Computed values

Compound & Symmetry & System & Theory & Remark & Result \\
\hline
magnesium oxide & - & $\mathrm{Rh_{Mg}}$ defect, charge +2, spin 1/2, about D4h symmetry, nucleus: Mg with 6 O at 2.05 to 2.15 Å, 3.03 Å from the atom with the most spin, mean of 4 alike & r2SCAN on HSE06 geometries & - & quadrupole coupling eQVzz/h of ²⁵Mg -2.88 MHz; net spin on the atom (in its Voronoi cell) 0.004 electrons \\
β-gallium oxide & C2/m & $\mathrm{F_{O}}$-$\mathrm{Mg_{Ga}}$ associate, charge +1, spin 1/2, on the O site with 3 Ga at a mean 1.91 Å and the Ga site with 6 O at a mean 2.00 Å, about C1 symmetry, nucleus: Mg with 5 O at 1.96 to 2.13 Å and 1 F at 2.11 Å, part of the defect, 2.13 Å from the atom with the most spin & r2SCAN on HSE06 geometries & - & quadrupole coupling eQVzz/h of ²⁵Mg -10.3 MHz; net spin on the atom (in its Voronoi cell) -0.004 electrons \\
aluminum nitride & - & $\mathrm{Mg_{Al}}$-$\mathrm{Mg_{Al}}$ associate, charge -1, spin 1/2, about Cs symmetry, nucleus: Mg with 4 N at 1.99 to 2.14 Å, part of the defect, 2.14 Å from the atom with the most spin & HSE06 & - & quadrupole coupling eQVzz/h of ²⁵Mg 16.7 MHz; field-gradient asymmetry η 0.20; net spin on the atom (in its Voronoi cell) 0.021 electrons; net s spin on the atom (in its PAW sphere) -0.002 electrons; net p spin on the atom (in its PAW sphere) 0.006 electrons; net d spin on the atom (in its PAW sphere) 0.005 electrons \\
carbon & Fd$\bar{3}$m & $\mathrm{Mg_{C}}$-$\mathrm{N_{C}}$ associate, charge 0, spin 1/2, about Cs symmetry, nucleus: Mg with 1 N at 1.80 Å and 11 C at 1.84 to 2.57 Å, part of the defect, 1.87 Å from the atom with the most spin & PBEsol on HSE06 geometries & not a gapped ground state in this method & quadrupole coupling eQVzz/h of ²⁵Mg 15.5 MHz; net spin on the atom (in its Voronoi cell) 0.066 electrons \\
zinc blende boron nitride & - & $\mathrm{Mg_{B}}$-$\mathrm{Si_{B}}$ associate, charge +1, spin 1/2, about Cs symmetry, nucleus: Mg with 4 N at 1.82 to 1.85 Å, part of the defect, 1.84 Å from the atom with the most spin & PBEsol on HSE06 geometries & - & quadrupole coupling eQVzz/h of ²⁵Mg 7.75 MHz; net spin on the atom (in its Voronoi cell) 0.023 electrons \\
monoclinic hafnium oxide & P2$_1$/c & $\mathrm{Mg_{Hf}}$-$\mathrm{Cu_{i}}$ associate, charge +2, spin 1/2, about C1 symmetry, nucleus: Mg with 7 O at 2.02 to 2.44 Å and 1 Cu at 2.49 Å, part of the defect, 2.15 Å from the atom with the most spin & r2SCAN on HSE06 geometries & - & quadrupole coupling eQVzz/h of ²⁵Mg 5.68 MHz; net spin on the atom (in its Voronoi cell) -0.003 electrons \\
alpha-quartz SiO2 & P3221 & Mg on Si's site next to Mg on Si's site, charge -1, spin 1/2, about C1 symmetry, nucleus: Mg with 4 O at 1.83 to 2.25 Å, part of the defect, 2.25 Å from the atom with the most spin & PBEsol on HSE06 geometries & - & quadrupole coupling eQVzz/h of ²⁵Mg 17.6 MHz; net spin on the atom (in its Voronoi cell) -0.003 electrons \\
monoclinic zirconia & P2$_1$/c & $\mathrm{Mg_{Zr}}$-$\mathrm{H_{i}}$ associate, charge 0, spin 1/2, about C1 symmetry, nucleus: Mg with 6 O at 2.05 to 2.35 Å and 1 H at 2.12 Å, part of the defect, 2.56 Å from the atom with the most spin & PBEsol on HSE06 geometries & this charge is never the stable one & quadrupole coupling eQVzz/h of ²⁵Mg -4.45 MHz; net spin on the atom (in its Voronoi cell) 0.002 electrons \\
gallium nitride & - & $\mathrm{Li_{Ga}}$-$\mathrm{Mg_{Ga}}$ associate, charge -1, spin 1, about Cs symmetry, nucleus: Mg with 4 N at 2.02 to 2.05 Å, part of the defect, 2.04 Å from the atom with the most spin & PBEsol on HSE06 geometries & - & quadrupole coupling eQVzz/h of ²⁵Mg 5.18 MHz; net spin on the atom (in its Voronoi cell) 0.005 electrons \\
ordered Hf$_{0.5}$Zr$_{0.5}$O$_2$ & Pc & $\mathrm{Mg_{Hf}}$-$\mathrm{N_{O}}$ associate, polar orthorhombic phase, Hf and Zr in alternate (001) planes, charge +2, spin 1/2, on the O site with 2 Hf and 1 Zr at a mean 2.11 Å, about C1 symmetry, nucleus: Mg with 6 O at 1.93 to 2.33 Å and 1 N at 2.30 Å, part of the defect, 2.3 Å from the atom with the most spin & DD-PBE0 on HSE06 geometries & - & quadrupole coupling eQVzz/h of ²⁵Mg 12.3 MHz; net spin on the atom (in its Voronoi cell) 0.004 electrons \\
4H-SiC & P63mc & Mg on Si's site next to interstitial O, 4H polytype, charge +1, spin 1/2, on the quasi-cubic site of Si, about C1 symmetry, nucleus: Mg with 1 O at 1.99 Å and 4 C at 2.02 to 2.46 Å, part of the defect, 2.1 Å from the atom with the most spin & HSE06 & - & quadrupole coupling eQVzz/h of ²⁵Mg -19.2 MHz; field-gradient asymmetry η 0.85; net spin on the atom (in its Voronoi cell) 0.058 electrons; net s spin on the atom (in its PAW sphere) -0.002 electrons; net p spin on the atom (in its PAW sphere) 0.022 electrons; net d spin on the atom (in its PAW sphere) 0.007 electrons \\